Simulation summary

Calculations on planar-constrained hexagonal h-AlN with 8.33% of the cations replaced by Zn and 8.33% by Hf (clamped to the wurtzite phase's (0001) plane at +3% biaxial strain, one quasi-random Al40Zn4Hf4N48 cell) with DFT (PBEsol) (remark: not checked against measurements) yield an energy relative to the wurtzite film of 141.2 meV per formula unit. With binary-encounter-Bethe (BEB) theory on G0W0 levels//ωB97X-D3(BJ), we obtain for gaseous Zn(iBu) (name: isobutylzinc) (remark: not checked against measurements) a total electron-impact ionization cross section at 50 eV of 14.5 Å², a total electron-impact ionization cross section at 70 eV of 15.3 Å², a total electron-impact ionization cross section at 100 eV of 14.9 Å², a total electron-impact ionization cross section at 200 eV of 12.1 Å², a total electron-impact ionization cross section at 500 eV of 7.44 Å² and a total electron-impact ionization cross section at 1000 eV of 4.65 Å². Calculations on the (Ge$_{\mathrm{C}}$–V$_{\mathrm{C}}$) defect complex in cubic diamond (C) (charge 0, spin 1, about D3d symmetry) with r2SCAN on HSE06 geometries (remark: such values missed their lab check; not corrected for spin contamination) yield a zero-field splitting D (spin-spin part only) of 1109 MHz and a size of the zero-field splitting E (spin-spin part only) of 0.00 MHz. With DFT (r2SCAN), we obtain for an O atom (bonded to 1 In and 2 Ga; 3.34 Å from the defect) at interstitial H (charge -1; as a hydroxyl; nearest metals Ga at 2.6 Å, Ga at 2.6 Å, Ga at 2.8 Å, Ga at 2.8 Å and In at 3.0 Å) in amorphous In-Ga oxide (In:Ga = 1:5) (remark: not checked against measurements; a learned potential made the glass; the structure isn't a minimum in HSE06; metals trap two of the electrons, and in HSE06 such forms are almost never as stable as charge +1; includes a lasting rearrangement of the glass; without the cell's charged background, about 0.2 eV higher per unit of positive charge; with the core hole its sign may differ) an initial-state O 1s binding-energy shift (relative to its element's mean in the defect-free film) of 0.30 eV and an initial-state O 1s binding-energy shift (relative to the same atom without the defect) of 0.46 eV. Calculations on H_1 on clean MgO(100) with rev-vdW-DF2 (remark: not checked against measurements; the program warned about an electronic state) yield an adsorption energy from the free atom (negative if bound) of -0.739 eV. Calculations on one Sb interstitial in carbon-doped oxide (SiCOH) with a methyl-to-Si ratio of 1/3 (Fermi level at mid-gap) with r2SCAN+rVV10 on r2SCAN geometries (remark: not checked against measurements; the glass is a bond-switching model) yield a most stable charge state of 0.00 e. Calculations on the (As$_{\mathrm{Si}}$–V$_{\mathrm{Si}}$) defect complex in quartz (SiO$_2$) (space group No. 154) (in its lowest form at each charge) with hybrid DFT (HSE06) (remark: the supercell may bias an open shell's anisotropy; depends on the cell's size; not checked against measurements) yield a slope of the formation energy with tensile biaxial strain in the (001) plane (charge 0) of -15 meV/%, a slope of the formation energy with tensile strain under uniaxial stress along [100] (charge 0, minimum over orientations) of -48 meV/% and a slope of the formation energy with tensile strain under uniaxial stress along [100] (charge 0, maximum over orientations) of 69 meV/%. Calculations on the reaction O-H* + ZrBr4 → O-ZrBr3* + HBr (first ligand exchange) on monoclinic HfO$_2$(-111) bearing 2.3 terminal OH and 2.3 bridging OH per nm² (hydroxylated) (1.31 nm² cell) with r2SCAN+rVV10 (remark: other bonds change too) yield a computed gap of the thin slab with its surface states (at the transition state) of 4.07 eV and a computed gap of the thin slab with its surface states (after the step, with any gaseous product gone) of 4.10 eV. With HSE06 on r2SCAN geometries, we obtain for GaAs (F-43m) with Hg on 3.12% of the Ga sites (6.9×10²⁰ cm⁻³) (periodic array of neutral dopants, at the undoped r2SCAN lattice, no spin-orbit coupling) (remark: this method missed its lab check) a computed change in the band gap on doping (between the host-like band edges) of -0.125 eV. Calculations on the solution-phase reaction H$_2$O + Ge(OH)(OGeH$_3$)$_3$ → GeH$_3$(OH) + Ge(OH)$_2$(OGeH$_3$)$_2$ (solvent: water) (undissociated molecules at 1 mol/L in pure water, no explicit solvent) with LC-ωPBE-D3(BJ)/SMD//B3LYP-D4 (remark: checked against only a few measurements) yield a Gibbs energy of reaction at 25 °C of 1.1 kJ/mol. Calculations on Mo(HBr)(NH$_2$)Br* → Mo(NH$_2$)Br* + HBr* on the Mo/N-terminated β-Mo$_2$N(001) surface with harmonic transition-state theory on rev-vdW-DF2 (remark: this method missed its lab check on barriers) yield a log10 of the forward rate constant in s⁻¹ (200 °C) of 11.3, a log10 of the forward rate constant in s⁻¹ (300 °C) of 11.5 and a log10 of the forward rate constant in s⁻¹ (400 °C) of 11.7. Calculations on the reaction AlCl3* + CuI* → AlCl3I* + Cu* on Al/Cu-terminated η2-CuAl(001) (axes b < c < a) with rev-vdW-DF2 (remark: this method puts whole depositions too far uphill) yield a reaction energy (each species adsorbed separately) of 0.64 eV. Calculations on the band of the rock of GeH3 bonded to Ge (mixed with the rock of GeH3 bonded to Si; 2 modes per cell) at the reacting site after the step Ge2H6(g) → GeH3* + GeH3* (at the two atoms of one dimer (bare Si and bare Ge)) on (2×1) Si(001) with H termination everywhere else (2.4 nm² cell) with r2SCAN+rVV10 (remark: the product may have lower forms) yield a share of the named motion in the band of 69 %. With DD-r2SCAN, we obtain for Ag on Zn's site next to a vacancy of Zn in wurtzite ZnO (space group P63mc) (net spin 2 μB at charge +1 and 1 μB at charge 0) (remark: the spin is unsure; the carrier changes its orbital on the way; from an extrapolated curve; such barriers missed their lab check, and real ones can be far lower) a classical capture barrier from the configuration-coordinate curves (hole capture at charge 0) of 0.00 eV. With r2SCAN molecular dynamics, we obtain for a PKA on the P sublattice of InP (space group No. 216) (bonded to 4 In, 144-atom cell at 0 K, kicked about 3° off [110], 33° from pointing at a bonded neighbour, on a line that passes 0.2 Å from the P atom 4.2 Å ahead, one trajectory after a recoil of 17.2 eV) a number of vacant In sites left of 0.00, a number of vacant P sites left of 1, a number of atoms left out of place (interstitial, shifted or on another element's site) of 2, a number of atoms that took a like atom's site of 0.00 and a final distance of the struck atom from its site of 5.3 Å. Calculations on the (0001) face of 4H-SiC with one H on each top Si atom, after adsorbing 6.1 HCl units per nm² (0.98 nm² cell) with rev-vdW-DF2//r2SCAN+rVV10 (remark: a rebuilt layer, which a real surface needn't reach; on the hexagonally stacked one of this polytype's two terraces; r2SCAN+rVV10 missed its lab check on level shifts) yield a shift of the vacuum level from the unmodified surface (against the potential deep in the slab) of 0.48 eV. With r2SCAN on r2SCAN+rVV10 geometries, we obtain for a freestanding (001)-oriented Hf$_{0.5}$Zr$_{0.5}$O$_2$ thin film 3 cation layers thick, cut from the ferroelectric orthorhombic Pca2_1 phase (polar axis c, Hf and Zr in alternate planes, with 2 H2O taken up on each face and 1 × (H⁺ taken off on the positive face and H⁺ added on the negative face) per 26 Å² cell) (remark: not checked against measurements; the bare film is only metastable) an energy change from the bare film (per cell, taking up H2O, negative if favorable) of -8.331 eV. Calculations on S substituting for Si at the (114)[1-10] symmetric tilt grain boundary in C11b WSi2 (one solute atom per 0.82 nm²) with RPBE (remark: not checked against measurements) yield a segregation energy from a substitutional site in bulk WSi2 (negative if bound) (most stable site) of -1.39 eV. With PBE0-D3(BJ) on r2SCAN+rVV10 geometries, we obtain for the reaction Ga-O + H2O → Ga-OH + H-O of one molecule with one Ga-O bond in amorphous phase of InGaZnO$_4$ (at one 1.91 Å bond picked for a low transition state, with the attacked Ga bonded to 5 O, and the leaving O to 2 Ga and 1 In at angles of 104° and 105° to the bond) (remark: not checked against measurements; a learned potential made the glass; other bonds change too; the search is unsure in glasses with a metal) an energy of the molecule beside the bond before it reacts (relative to the free gas and the empty glass) of -1.08 eV. With PBEsol ΔSCF on r2SCAN+rVV10 geometries, we obtain for an N atom (bonded to 3 Si, and to Zr of the surface) of intact adsorbed trisilylamine on surface-hydroxylated m-ZrO$_2$(-111) (4.5 OH_br/nm²) (coverage 0.75 per nm²) (remark: not checked against measurements) a core-level N 1s binding-energy shift (relative to N bonded to 3 Si in gaseous SiH3(NSi2H6)) of -1.79 eV. Calculations on Ge,Sn co-doped antipolar orthorhombic Pbca ZrO$_2$ with 6.25% Ge and 6.25% Sn on the cation sites (stress-free, one quasi-random Zr28Ge2Sn2O64 cell) with HSE06 on r2SCAN+rVV10 geometries (remark: not checked against measurements) yield an energy relative to the polar Pca21 phase of 40.3 meV per formula unit. With r2SCAN+rVV10, we obtain for a surface Ge atom (bonded to H and 3 Si; 0.4 Å below the adsorbate-free surface's top heavy atom) beside reacted HBr (split into Br (on Si) and H (on Ge)) on p(2×2) asymmetric-dimer phase of clean Si$_{0.5}$Ge$_{0.5}$(100) (coverage 0.82 per nm²) (remark: one random arrangement of the alloy; other products may be lower) a bond length Ge-H of 1.53 Å, a shortest bond length Ge-Si of 2.41 Å and a longest bond length Ge-Si of 2.45 Å. With DD-r2SCAN, we obtain for the (Mn$_{\mathrm{Ga}}$–Sn$_{\mathrm{Ga}}$) defect complex in wurtzite GaN (space group No. 186) (net spin 4 μB at charge +1 and 5 μB at charge 0) (remark: such values missed their lab check) a relaxation energy (charge +1, from the geometry of charge 0) of 0.64 eV, a Huang Rhys factor (charge +1, from the geometry of charge 0) of 12, an effective phonon energy (charge +1, along the +1/0 configuration coordinate) of 50 meV, a relaxation energy (charge 0, from the geometry of charge +1) of 0.73 eV, a Huang Rhys factor (charge 0, from the geometry of charge +1) of 13 and an effective phonon energy (charge 0, along the +1/0 configuration coordinate) of 50 meV. With hybrid DFT (HSE06), we obtain for defect-free O site near the all-amorphous interface of SiO$_2$ on InGaZnO$_4$, atomistic model 2 (2.9 Å into the amorphous SiO2 from interface 1, total charge +1, reaction: O-H → H on another O, sought towards the channel's middle) (remark: one path at one site in one model; only one step of a longer route, starting from an intermediate; not checked against measurements) a forward barrier of 0.79 eV, a reverse barrier of 1.96 eV and a reaction energy (final less initial state) of -1.17 eV.